compound, symmetry, method, real part ε1 of the complex permittivity for 633 nm light, ε2 at 633 nm
Zr4GeC2Bi, P-6m2, r²SCAN, 0.13, 16
Ca2Ir3Ga, R-3m, r²SCAN, -8.1, 23
Al₂GaZn₂, "C2/m, no. 12", r²SCAN, -44, 24
MoPt2-type Pt₂W, -, r²SCAN, 8.0, 26
BaAgSi, Immm, r²SCAN, -3.7, 9.1
Ag₃Au₄Cu₂, "C2/m, no. 12", r²SCAN, -12, 3.8
copper(II) aluminate spinel, -, r²SCAN, 3.3, 0.59
InNbSb, "Fddd, no. 70", r²SCAN, 14, 26
AlCu₂Y₃, "P4/mmm, no. 123", r²SCAN, -1.0, 18
Ga₃LaRu, "Pm-3m, no. 221", r²SCAN, 9.0, 14
GaHf₄P, "I422, no. 97", r²SCAN, 4.5, 16
ordered LaMg₀.₂₅Zn₀.₇₅, "Pmmm, no. 47", r²SCAN, -4.0, 22
BiIn₈Sn₂, "C2/m, no. 12", r²SCAN, -35, 21
Fe₂IrTi, "F-43m, no. 216", r²SCAN, 1.8, 22
Ag₈ScZn₄, "I4/mmm, no. 139", r²SCAN, -15, 14
ordered Hf₀.₅Zr₀.₅Ga, "I4₁md, no. 109", r²SCAN, 0.31, 14
B20 rhodium monogermanide, -, r²SCAN, 19, 15
Au₃Cu₄Pd, "Pmma, no. 51", r²SCAN, -11, 13
CaGePRu₂, "I4mm, no. 107", r²SCAN, 8.4, 15
Cu₂LaZn, "Pnma, no. 62", r²SCAN, -4.5, 22
AuCo₄Zr, "F-43m, no. 216", r²SCAN, -1.9, 22
LaMg₂Sr, "P4/mmm, no. 123", r²SCAN, -2.9, 14
AsCrLiO, "Pmma, no. 51", r²SCAN, 8.4, 6.6
In5Te6, C2/m, r2SCAN+rVV10, 11, 8.5
HfMgRhZn, "F-43m, no. 216", r²SCAN, 0.75, 7.2
BCuNi₂, "C2/m, no. 12", r²SCAN, -10, 17
Cu₃Ni, "P4/mmm, no. 123", r²SCAN, -12, 17
CsEuS₂, "R-3m, no. 166", r2SCAN+rVV10, 4.0, 1.7
Ga₃Sr₂, "Fdd2, no. 43", r²SCAN, -5.6, 19
Ga₄NiSr, "Cmcm, no. 63", r²SCAN, -15, 22
Au₃BiSr₂Zn₄, "P-4m2, no. 115", r²SCAN, -7.4, 18
Ca5Bi3O12, P-62m, r²SCAN, 3.9, 0.05